Computed values

compound  space group  system  theory  E_f [eV/atom]
InPtSi₂  P2₁/c, No. 14  -  r2SCAN  -0.29
ScVO4  P2/c  -  r2SCAN  -3.08
HgCu₂O₄  I4₁/a, No. 88  treated as non-magnetic  r2SCAN+rVV10  -0.62
V₈CuO₂₀  P1̄, No. 2  -  r2SCAN  -2.38
GaInCu₂S₄  I4̄, No. 82  -  r2SCAN  -0.67
Zn₃Hg₂Te₅  C2, No. 5  -  r2SCAN  -0.41
Ba3MgTe4  P21/m  -  r2SCAN  -1.84
Co₃VTi₂H₅  P4/nmm, No. 129  -  r2SCAN  -0.31
orthorhombic LiO₂  -  -  r2SCAN  -0.99
PtGeO₃  R3̄m, No. 166  -  r2SCAN  -0.91
In₃N  P3m1, No. 156  -  r2SCAN  -0.04
A15 Nb₃Ge  Pm3̄n, No. 223  treated as non-magnetic  r2SCAN  -0.33
MoScN₂  R3̄m, No. 166  -  r2SCAN  -1.24
RhSi₃  C2/c, No. 15  -  r2SCAN  -0.23
In₅Pd₇  C2/m, No. 12  -  r2SCAN  -0.55
NbAgSiS₄  P2₁/c, No. 14  -  r2SCAN+rVV10  -0.82
Ta₂SbO₇  Cc, No. 9  -  r2SCAN+rVV10  -2.65
Nb₂TaN₅  C2/m, No. 12  -  r2SCANh  -1.07
Bi₂Ba₆O₁₁  P1, No. 1  -  r2SCAN  -2.29
Mo₂ThLaO₇  Imma, No. 74  -  r2SCAN+U  -3.01
Fe₃NS₂  P1, No. 1  -  r2SCAN  -0.37
V3CS2  P63/mmc  -  r2SCAN  -0.91
SnIn₂O₅  Cc, No. 9  -  r2SCAN+rVV10  -1.88
Cu2PF  C2/m  -  r2SCAN+rVV10  -0.81
Fe₂CoCa₂N₃  C2/m, No. 12  -  r2SCAN  -0.56
Co₄Si₇  R3̄m, No. 166  -  r2SCAN  -0.41
TiSrC  Cmme, No. 67  -  r2SCAN  -0.50
Cr₃AlS₄  Pm3̄m, No. 221  -  r2SCAN  -0.84
InRuCa₂  P3m1, No. 156  -  r2SCAN  -0.26
WTa₃TiB₅O₂₀  I4₁md, No. 109  -  HSE06  -2.66
Pt2CoAl  P4/mmm  -  r2SCAN  -0.65
GaO  P21/c  no spin  r2SCAN  -1.72